Simulation summary

Calculations on ordered Y<sub>3</sub>Ta<sub>0.5</sub>Nb<sub>0.5</sub>O<sub>7</sub> (space group C2/m) (under biaxial strain of -0.75% in the (010) plane) with r2SCAN (remark: doubtful) yield a mean electron mass of 2.57 electron masses.
With HSE03, we obtain for ordered ZnS<sub>0.25</sub>Se<sub>0.5</sub>Te<sub>0.25</sub> (space group Pmm2) a calculated band gap of 1.98 eV.
Calculations on Co2RuAl (space group Fm-3m) with PBEsol yield a density of 8.496 g/cm³, a mean distance to the nearest neighbour of 2.499 Å, a lattice constant a of 5.772 Å and a mean distance from the Ru site to its 8 nearest neighbours of 2.499 Å.
Calculations on NbZrPb<sub>2</sub>O<sub>6</sub> (space group P4/mmm) (pressurized to 20 GPa) with LDA yield a density of states within about 0.2 eV of the Fermi level of 0.318 states/eV per atom.
Calculations on BiLiSe<sub>3</sub> (space group R-3c) with PBE (remark: without LO-TO splitting) yield a top optical phonon of 386 cm⁻¹.
With WC, we obtain for Na3ScF6 (space group Fm-3m) (on the lattice of Na3AlF6) a calculated smallest direct gap of 6.349 eV.
With PBE+D3(BJ), we obtain for W<sub>3</sub>VS<sub>2</sub>Se<sub>6</sub> (space group Pm) a density of 8.331 g/cm³, a mean distance to the nearest neighbour of 2.469 Å, a lattice constant a of 5.630 Å, a lattice constant b of 3.245 Å, a lattice constant c of 12.44 Å and a β of the conventional cell of 90.02 °.
With LAK, we obtain for MAX-phase Ti<sub>2</sub>CGe (-1.5% strain applied along the [0001] axis) (remark: doubtful: it includes the strain energy of another functional's geometry) an energy relative to the unstrained cell of 6.151 meV/atom.
With RPBE, we obtain for Al<sub>2</sub>CuCo (space group P4/mmm) (lattice parameters set to RhCuAl<sub>2</sub> values) a density of states within about 0.2 eV of the Fermi level of 0.330 states/eV per atom, a mean Fermi velocity of 6.577 10⁵ m/s, a spin polarisation near the Fermi level of 1.47 % and a largest spin moment on one atom of 0.641 μB.
With LDA, we obtain for TeSeO<sub>6</sub> (space group P6/mmm) (lattice parameters set to WSeO<sub>6</sub> values) (remark: doubtful) a density of states within about 0.4 eV of the Fermi level of 0.277 states/eV per atom.
With PBEsol, we obtain for NiCoF<sub>4</sub> (space group P2<sub>1</sub>/c) (-2.25% strain applied along the [010] axis) a lattice constant a of 5.631 Å, a lattice constant b of 4.537 Å, a lattice constant c of 5.640 Å, a density of 4.858 g/cm³, a mean distance to the nearest neighbour of 1.982 Å and a shortest distance from Ni to its first shell of neighbours of 1.988 Å.
With PBE+D3(BJ), we obtain for TiPS3 (space group R-3) a density of states within about 0.2 eV of the Fermi level of 0.462 states/eV per atom, a spin polarisation near the Fermi level of 5.96 % and a largest spin moment on one atom of 0.501 μB.